We ran BEEF-vdW on a neutral Hf vacancy (site 2 of 2) in Hf3ZrO8 (C2/m) (36-atom cell, from the pure elements) (remark: doubtful: it includes the strain energy of another functional's geometry) and found that its formation enthalpy is 17.39 eV.
When a (001) thin film of ScSe$_{2}$ (thickness ~10 Å, Te replacing the outermost Se atoms) is calculated with HSEsol, the calculated E$_{g}$ is 1.05 eV.
We ran r²SCAN+SOC on La3Cu4Zn7 (C2/m) and found that its electronic DOS in a window of about ±0.4 eV centered on the Fermi energy is 0.519 states/eV per atom.
When Nb5As4 (I4/m) is calculated with r2SCAN, the electronic DOS in a window of about ±0.4 eV centered on the Fermi energy is 0.408 states/eV per atom.
When Ag$_{5}$Ga$_{4}$ (I4/mmm) is calculated with PBEsol, the atomic volume is 16.9 Å³ per atom.
When FeCoSi (Pnma) is calculated with HISS, the electronic DOS in a window of about ±0.4 eV centered on the Fermi energy is 0.229 states/eV per atom, the spin polarisation of the electronic states near the Fermi level is -26.82 % and the maximum site-projected spin moment is 2.942 μB.
We ran r2SCAN on Ba$_{3}$O$_{8}$PbV$_{2}$ (Amm2) and found that its maximum site-projected spin moment is 0.888 μB.
When neutral H in an interstitial position in Ni$_{4}$PdPt (F$\bar{4}$3m) (24-site supercell, all Δμ = 0 relative to the elemental phases) is calculated with vdW-DF-cx (remark: doubtful: it includes the strain energy of another functional's geometry), the formation enthalpy is 0.06 eV.
We ran PBEsol on the (110) face of AuMoTi$_{2}$ (P4/mmm) (film 11.3 angstroms in thickness) and found that its surface formation energy is 2.12 J m⁻².
When Zr incorporated on the Bi sublattice in Bi$_{2}$CaO$_{4}$ (C2/m) (substituted fraction x = 1/8) is calculated with r2SCAN, the lattice constant a is 11.20 angstrom, the b-axis length is 3.516 angstrom, the length of lattice vector c is 6.581 angstrom, the average distance from the dopant site to its 3 nearest neighbors is 2.024 angstrom and the ΔV$_{atom}$/V$_{atom}$ is -0.996 %.
We ran HSE06 on μ-Co$_{7}$Ta$_{6}$ and found that its electronic DOS in a window of about ±0.4 eV centered on the Fermi energy is 0.597 states/eV per atom.
We ran r2SCAN on Sn incorporated on the Ge sublattice in alpha-germanium telluride (substituted fraction x = 1/27) and found that its lattice constant a is 4.197 angstrom and its ΔV$_{atom}$/V$_{atom}$ is 0.710 %.
When Cu$_{2}$FeNi (P4mm) is calculated with EAM (force field), the atomic volume is 11.6 Å³ per atom.
When a neutral Sc-on-Pt antisite in Sc5PtPd2 (Fmmm) (32-atom cell) is calculated with HSE06, the electronic DOS in a window of about ±0.4 eV centered on the Fermi energy is 0.772 states/eV per atom.
We ran PBEsol on Au incorporated on the Pd sublattice (site 3 of 3) in In$_{6}$Pd$_{5}$ (C2/m) (substituted fraction x = 1/15) (remark: doubtful) and found that its substitutional energy is 0.91 eV.
We ran r2SCAN on Cr incorporated on the P sublattice in Ag$_{3}$PSe$_{4}$ (Pmn2$_{1}$) (substituted fraction x = 1/4) and found that its lattice constant a is 7.979 angstrom, its b-axis length is 7.312 angstrom, its length of lattice vector c is 6.700 angstrom, its average distance from the dopant site to its 4 nearest neighbors is 2.304 angstrom and its ΔV$_{atom}$/V$_{atom}$ is 0.240 %.
When Cd substituting for Hg in CuHgF5 (P-1) (1 in 4) is calculated with r2SCAN, the net spin magnetisation per cell is 0.000 μB and the maximum site-projected spin moment is 1.085 μB.
We ran r²SCAN+SOC on Zn substituting for Hg in RhHg2 (P4/mmm) (1 in 16) (remark: doubtful: it includes the strain energy of another functional's geometry) and found that its substitutional energy is -0.18 eV.
When Cu$_{4}$MnSc$_{5}$ (P4/mmm) is calculated with HISS, the magnetization M is 0.40 μB/atom.
We ran PBEsol on the (001) face of C$_{2}$N$_{3}$Nb$_{2}$Ti$_{3}$ (I4/mmm) (film 10.8 angstroms in thickness) and found that its electronic DOS in a window of about ±0.2 eV centered on the Fermi energy is 0.367 states/eV per atom.
We ran HSE06 on neutral antisite Ti on the Pb sublattice (site 1 of 3) in Hf$_{2}$O$_{9}$Pb$_{3}$Ti (P3m1) (supercell size: 30 atoms) and found that its net spin magnetisation per cell is 2 μB and its maximum site-projected spin moment is 1.468 μB.
We ran HSE06 on the (110) face of Pt$_{3}$S$_{2}$Se$_{2}$Te$_{2}$ (C2/m) (film 11.0 angstroms in thickness) and found that its calculated E$_{g}$ is 0.00 eV.
When neutral antisite Ti on the Au sublattice in AgAuTi$_{4}$ (P4/mmm) (24-site supercell, all Δμ = 0 relative to the elemental phases) is calculated with r²SCAN-L (remark: doubtful: it includes the strain energy of another functional's geometry), the formation enthalpy is 1.32 eV.
When In incorporated on the Mg sublattice in Mg$_{2}$Pd$_{5}$Y (I4/mmm) (substituted fraction x = 1/8) is calculated with HSEsol, the electronic DOS in a window of about ±0.4 eV centered on the Fermi energy is 0.265 states/eV per atom.